Task: estimate the PBEsol with a finer k-mesh on r2SCAN+rVV10 geometries result for (0001)-oriented wurtzite Al₀.₆₇Sc₀.₃₃N between shorted (111)-oriented platinum electrodes (8 cation planes thick, ordered alloy with zigzag chains of the rarer cation, fcc Pt strained to fit the film, abrupt single-domain model, with 2/3 N added for each outermost cation at its top interface, polarized away from the top interface) (remark: not checked against measurements; an electrode reconstructed; includes any change in the interface's reconstruction).
Answer: energy change on adding nitrogen to the stoichiometric interface from N₂ at 0 K, no correction applied 1.04 eV per N added